DFT results

tetragonal barium copper sulfur fluoride (BaCuSF) in P4/nmm, holes in the valence band by r²SCAN + SOC → Seebeck coefficient at 900 K (doping 1e+18 per cm³) 747 μV/K, Seebeck coefficient at 900 K (doping 1e+19 per cm³) 549 μV/K, Seebeck coefficient at 900 K (doping 1e+20 per cm³) 350 μV/K, Seebeck coefficient at 900 K (doping 1e+21 per cm³) 156 μV/K
orthorhombic Cu₃SbS₃ in P2₁2₁2₁, holes in the valence band by r²SCAN + SOC (remark: The undoped crystal's own electrons and holes change the coefficient by 10 μV/K or more up to 10¹⁸ per cm³ at 900 K, and the second set's often at heavier doping and lower temperature too. Those values hang on the gap, and on giving electrons and holes the same relaxation time. r2SCAN usually makes a gap too narrow. HSE06 gives these bands a gap of 1.93 eV) → Seebeck coefficient at 900 K (doping 1e+18 per cm³) 505 μV/K, Seebeck coefficient at 900 K (doping 1e+19 per cm³) 542 μV/K, Seebeck coefficient at 900 K (doping 1e+20 per cm³) 349 μV/K, Seebeck coefficient at 900 K (doping 1e+21 per cm³) 164 μV/K
triclinic PbLi₃KO₄ in P-1, n-type carriers by r²SCAN + SOC → Seebeck coefficient at 900 K (doping 1e+18 per cm³) -560 μV/K, Seebeck coefficient at 900 K (doping 1e+19 per cm³) -363 μV/K, Seebeck coefficient at 900 K (doping 1e+20 per cm³) -179 μV/K, Seebeck coefficient at 900 K (doping 1e+21 per cm³) -52 μV/K
tetragonal GaAg₂BS₄ in I-4, n-type carriers by HSE06 + SOC → Seebeck coefficient at 900 K (doping 1e+18 per cm³) -451 μV/K, Seebeck coefficient at 900 K (doping 1e+19 per cm³) -258 μV/K, Seebeck coefficient at 900 K (doping 1e+20 per cm³) -104 μV/K
tetragonal BeCdSe₂ in I-42d, holes in the valence band by HSE06 + SOC → Seebeck coefficient at 900 K (doping 1e+18 per cm³) 678 μV/K, Seebeck coefficient at 900 K (doping 1e+19 per cm³) 480 μV/K, Seebeck coefficient at 900 K (doping 1e+20 per cm³) 288 μV/K, Seebeck coefficient at 900 K (doping 1e+21 per cm³) 128 μV/K
rhombohedral Ge₈Te₇Se in R3m, holes in the valence band by r²SCAN + SOC (remark: The undoped crystal's own electrons and holes change the coefficient by 10 μV/K or more up to 10¹⁸ per cm³ at 600 K and up to 10¹⁹ at 900 K, and the second set's often at heavier doping and lower temperature too. Those values hang on the gap, and on giving electrons and holes the same relaxation time. r2SCAN usually makes a gap too narrow. HSE06 gives these bands a gap of 0.52 eV) → Seebeck coefficient at 900 K (doping 1e+18 per cm³) 125 μV/K, Seebeck coefficient at 900 K (doping 1e+19 per cm³) 273 μV/K, Seebeck coefficient at 900 K (doping 1e+20 per cm³) 247 μV/K, Seebeck coefficient at 900 K (doping 1e+21 per cm³) 82 μV/K
cubic tribarium tungstate (Ba₃WO₆) in Fm-3m, holes in the valence band by HSE06 + SOC → Seebeck coefficient at 900 K (doping 1e+18 per cm³) 908 μV/K, Seebeck coefficient at 900 K (doping 1e+19 per cm³) 710 μV/K, Seebeck coefficient at 900 K (doping 1e+20 per cm³) 511 μV/K, Seebeck coefficient at 900 K (doping 1e+21 per cm³) 312 μV/K
monoclinic ZnCdTe₂ in Cm, n-type carriers by HSE06 + SOC → Seebeck coefficient at 900 K (doping 1e+18 per cm³) -361 μV/K, Seebeck coefficient at 900 K (doping 1e+19 per cm³) -178 μV/K, Seebeck coefficient at 900 K (doping 1e+20 per cm³) -74 μV/K
monoclinic Bi₃AsSe₃ in P2₁/m, holes in the valence band by r²SCAN + SOC (remark: The undoped crystal's own electrons and holes change the coefficient by 10 μV/K or more up to 10¹⁹ per cm³ at 300 K, up to 10²⁰ at 600 K and up to 10²⁰ at 900 K, and the second set's often at heavier doping and lower temperature too. Those values, of which some even have their sign reversed, hang on the gap, and on giving electrons and holes the same relaxation time. r2SCAN usually makes a gap too narrow. HSE06 gives these bands a gap of 0.04 eV) → Seebeck coefficient at 900 K (doping 1e+18 per cm³) -60 μV/K, Seebeck coefficient at 900 K (doping 1e+19 per cm³) -45 μV/K, Seebeck coefficient at 900 K (doping 1e+20 per cm³) 84 μV/K, Seebeck coefficient at 900 K (doping 1e+21 per cm³) 120 μV/K
triclinic C₈H₅N₄NaO₄ in P-1, holes in the valence band by r²SCAN + SOC (remark: The holes are so heavy that they may hop rather than move in bands, which the calculation assumes) → Seebeck coefficient at 900 K (doping 1e+18 per cm³) 795 μV/K, Seebeck coefficient at 900 K (doping 1e+19 per cm³) 599 μV/K, Seebeck coefficient at 900 K (doping 1e+20 per cm³) 400 μV/K, Seebeck coefficient at 900 K (doping 1e+21 per cm³) 192 μV/K
Ag2Al2Te3S in C2, electrons by r²SCAN + SOC → Seebeck coefficient at 900 K (doping 1e+18 per cm³) -433 μV/K, Seebeck coefficient at 900 K (doping 1e+19 per cm³) -243 μV/K, Seebeck coefficient at 900 K (doping 1e+20 per cm³) -109 μV/K
LaInS3 in Pnma, electrons by HSE06 + SOC → Seebeck coefficient at 900 K (doping 1e+18 per cm³) -623 μV/K, Seebeck coefficient at 900 K (doping 1e+19 per cm³) -425 μV/K, Seebeck coefficient at 900 K (doping 1e+20 per cm³) -231 μV/K, Seebeck coefficient at 900 K (doping 1e+21 per cm³) -61 μV/K
hexagonal BABF (BaAl(BO₃)F₂) in P6₃/m, n-type carriers by r²SCAN + SOC → Seebeck coefficient at 900 K (doping 1e+18 per cm³) -564 μV/K, Seebeck coefficient at 900 K (doping 1e+19 per cm³) -369 μV/K, Seebeck coefficient at 900 K (doping 1e+20 per cm³) -199 μV/K, Seebeck coefficient at 900 K (doping 1e+21 per cm³) -115 μV/K
trigonal PdCaTeO₆ in P-31c, holes in the valence band by r²SCAN + SOC (remark: The holes are so heavy that they may hop rather than move in bands, which the calculation assumes) → Seebeck coefficient at 900 K (doping 1e+18 per cm³) 858 μV/K, Seebeck coefficient at 900 K (doping 1e+19 per cm³) 660 μV/K, Seebeck coefficient at 900 K (doping 1e+20 per cm³) 462 μV/K, Seebeck coefficient at 900 K (doping 1e+21 per cm³) 263 μV/K
InF2 in C2/c, electrons by r²SCAN + SOC → Seebeck coefficient at 900 K (doping 1e+18 per cm³) -556 μV/K, Seebeck coefficient at 900 K (doping 1e+19 per cm³) -359 μV/K, Seebeck coefficient at 900 K (doping 1e+20 per cm³) -174 μV/K
rhombohedral MoWO₆ in R3m, holes in the valence band by r²SCAN + SOC → Seebeck coefficient at 900 K (doping 1e+18 per cm³) 854 μV/K, Seebeck coefficient at 900 K (doping 1e+19 per cm³) 656 μV/K, Seebeck coefficient at 900 K (doping 1e+20 per cm³) 457 μV/K, Seebeck coefficient at 900 K (doping 1e+21 per cm³) 259 μV/K